{"formula": "In interstitial at the a-SiO2/a-InGaZnO4 interface, structural model 2", "case": "amorphous SiO2 layer, 0.6 Å away from interface 1, bonded to 6 oxygen atom(s) when the charge is +3 and 6 when it is +1", "xc": "HSE06 hybrid DFT", "remark": "one site in one model", "M_tot (spin) for charge state +3 [Bohr magnetons]": 0.00, "nearest-neighbour distance of the In atom (In–O), q = +3 [angstrom]": 2.080, "net atomic charge on the In atom from IAO population analysis, charge state +3 [e]": 1.28}
{"formula": "amorphous indium gallium zinc oxide with an atomic ratio of In:Ga:Zn = 2:1:1", "case": "O atom (bonded to 3 In and 1 Ga; 3.11 Å from the defect) at interstitial H (charge +1; as a hydroxyl; nearest metals In at 2.5 Å, In at 2.5 Å, Ga at 2.5 Å, Ga at 2.5 Å and In at 2.9 Å)", "xc": "HSE06 on r2SCAN geometries", "remark": "such values missed their lab check; a learned potential made the glass", "NQCC C_Q for ¹⁷O [MHz]": -2.62}
{"formula": "MoP (molybdenum monophosphide)", "sg": "#187", "case": "unsupported 0.84-nm-thick nanosheet with (10-10) faces, made, 6 atomic layers thick, inequivalent surfaces, P-terminated top covered by an ordered oxygen overlayer at 9.7 atoms nm⁻²", "xc": "r2SCAN meta-GGA", "O height above the topmost atom of the film [angstrom]": 1.17, "minimum distance between adsorbed O and its nearest P neighbor [angstrom]": 1.54}
{"formula": "surface Al–CH3CH(CH2)CH3 bond scission, Al(CH3CH(CH2)CH3)3Br* → Al(CH3CH(CH2)CH3)2Br* + CH3CH(CH2)CH3*, on the Al-terminated (110) surface of D023 ZrAl3", "xc": "optB88-vdW//rev-vdW-DF2", "remark": "this method puts whole depositions too far uphill", "reaction energy with each species adsorbed separately [eV]": -0.44}